DFT results

When the gas-phase dissociative ionization e⁻ + ZrH3Cl → ZrH2Cl + H⁺ + 2 e⁻ is calculated with B2GP-PLYP-D3(BJ)//ωB97X-D3(BJ) (remark: not checked against measurements; a structure keeps a stray imaginary mode), the thermochemical onset at 0 K is 16.54 eV.

When an O atom (in C3NiO3; bonded to C; O-C 1.17 Å; one of 2 alike) of reacted Ni(CO)4 (split into C3NiO3 (on Al and Ni) and CO (on Ni)) on bare (110) face of NiAl (coverage 1.08 per nm²) is calculated with PBEsol ΔSCF on r²SCAN+rVV10 geometries (remark: not checked against measurements; other products may be lower), the O 1s binding energy shift relative to O bonded to C in gas-phase Ni(CO)₄ (work function of the adsorbate-free surface added) is -4.04 eV.

When an O atom (bonded to 3 In and 1 Zn; 2.88 Å from the defect) at an O vacancy holding two H (charge 0; as two H on metals; the missing O was bonded to 1 In and 2 Ga; nearest metals Ga at 1.8 Å, In at 2.1 Å, Ga at 2.5 Å, Zn at 3.3 Å and Ga at 3.4 Å) in amorphous mixed oxide of indium, gallium and zinc in the atomic proportions 2:3:1 is calculated with LAK on r²SCAN geometries (remark: such values missed their lab check; a learned potential made the glass), the electric quadrupole coupling constant C_Q of the O-17 nucleus is 1.56 MHz.

We ran GGA-PBEsol on Sr-doped tetragonal (P42/nmc) Hf₀.₅Zr₀.₅O₂ with Sr on 3.12% of cation sites and compensating vacancies on 1.56% of O sites (clamped to the polar phase's (111) plane at -2% biaxial strain, in its own lowest orientation, one quasi-random Zr16Hf15SrO63 cell) (remark: not checked against measurements; the tetragonal cell is distorted, and is tetragonal only on average) and found that its mean optical dielectric constant is 5.29.

When a Ge atom (in Cl3Ge; bonded to 3 Cl, and to Si of the surface) of reacted GeCl4 (split into Cl3Ge (on Si) and Cl (on Si)) on Si(100)-(2×1) with two H atoms per dimer, one at each end (coverage 0.85 per nm²) is calculated with r²SCAN ΔSCF on r²SCAN+rVV10 geometries (remark: not checked against measurements; a 3p hole stands in for the 3d one; other products may be lower), the Ge 3d5/2 binding energy shift relative to Ge bonded to 4 Cl in gas-phase GeCl₄ is -3.42 eV, the initial-state Ge 3d5/2 chemical shift referenced to Ge bonded to 4 Cl atoms in the free GeCl₄ molecule is -1.53 eV and the screening term in ΔEB(Ge 3d5/2) relative to Ge bound to 4 Cl in GeCl₄(g) is -1.89 eV.

We ran PBE0-D3(BJ) on r²SCAN+rVV10 geometries on one NO molecule in hydrogenated amorphous silicon nitride (SiN:H) with 20% H (modelled as Si44N62H26) (at one cell's lowest site, centred 2.8 Å from the nearest atom of the undisturbed glass, closest contact N to H 2.39 Å) (remark: not checked against measurements; the glass is a bond-switching model; the search can miss sites where the gas takes an electron or reacts) and found that its E_sol (vs. free gas, < 0 if bound) is -0.39 eV.

When a Zn atom (bonded to 3 O and 1 H; to 4 O without the defect; 1.94 Å from the defect) at an O vacancy holding one H (charge +1; as H on metal; the missing O was bonded to 1 In, 1 Ga and 1 Zn; nearest metals Ga at 1.8 Å, Zn at 1.9 Å, In at 2.2 Å, In at 3.5 Å and Ga at 3.5 Å) in amorphous In-Ga-Zn oxide (In:Ga:Zn = 2:1:2) is calculated with HSE06 on r²SCAN geometries (remark: such values missed their lab check; a learned potential made the glass), the nuclear quadrupole coupling constant C_Q of ⁶⁷Zn is 33.3 MHz.

When single Cd atom on freestanding single-vacancy (SV) graphene, one C atom removed is calculated with RPBE on r²SCAN+rVV10 geometries (remark: the same calculation in r2SCAN+rVV10 missed its lab check), the adsorption energy at the most stable site, relative to the isolated atom (positive = bound) is -0.03 eV, the saddle-point energy for passing through, measured from the free-atom limit is 4.64 eV, the most favorable site energy, adatom on the perfect sheet as reference is -0.09 eV and the energy at the through-sheet saddle point with respect to an adatom on the defect-free sheet is 4.52 eV.

When wurtzite AlN with 8.33% Zn and 8.33% Hf on the cation sublattice ((0001) film at +1% biaxial strain, one quasi-random Al40Zn4Hf4N48 cell) is calculated with r²SCAN+rVV10, the volume per cation is 21.94 Å³, the c/a ratio is 1.556, the ⟨u⟩ is 0.3887 and the mean in-plane stress (tensile positive) is 4.1 GPa.

When the deposition of MoSi₂(s) from MoCl₄(g) and 4 SiH₃Cl(g), releasing 2 SiCl₄(g) and 6 H₂(g) is calculated with rev-vdW-DF2 (remark: this method missed its lab check, putting depositions too far uphill), the ΔEel for the reaction is -4.63 eV, the free energy change of the reaction at 200 °C, 1 bar of each gas is -5.69 eV, the free energy change of the reaction at 300 °C, 1 bar of each gas is -5.88 eV and the free energy change of the reaction at 400 °C, 1 bar of each gas is -6.07 eV.

We ran CCSD(T)//PBE0-D3(BJ) on the gas-phase reaction [Ga(NH2)]2 → 2 Ga(NH2) (remark: not checked against measurements) and found that its ΔH_diss(298 K) is 82.6 kJ/mol.

We ran r2SCAN meta-GGA on an O atom (bonded to 4 Ga; to 3 Ga without the defect; 3.82 Å from the defect) at interstitial H (charge -1; as a hydroxyl; nearest metals Ga at 2.4 Å, Ga at 2.4 Å, Ga at 2.5 Å, Ga at 2.8 Å and Ga at 3.2 Å) in amorphous Ga2O3 (remark: such values missed their lab check; a learned potential made the glass; metals trap two of the electrons, and in HSE06 such forms are almost never as stable as charge +1; includes a lasting rearrangement of the glass) and found that its electric quadrupole coupling constant C_Q of the O-17 nucleus is 2.68 MHz and its quadrupolar asymmetry parameter ηQ is 0.38.